O monovacancy close to the am-Al2O3/beta-Ga2O3(-201) heterointerface, site 6.0 Å inside β-Ga2O3, measured from interface 1, coordinated by 4 Ga
functional: DFT-r2SCAN
remark: one site in one model; shallow levels aren't counted
stable charge with the Fermi level at the VBM of β-Ga2O3: 2 e
stable charge with the Fermi level at the CBM of β-Ga2O3: 0.00 e

interstitial H near the interface of amorphous SiO2 on β-Ga2O3(-201), 1.5 Å into the amorphous SiO2 from interface 2, bonded to 1 O at charge +1, bonded to 1 Ga at charge -1
functional: TASK
remark: one site in one model; shallow levels aren't counted
stable charge with the Fermi level at the VBM of β-Ga2O3: 1 e
stable charge with the Fermi level at the CBM of β-Ga2O3: -1 e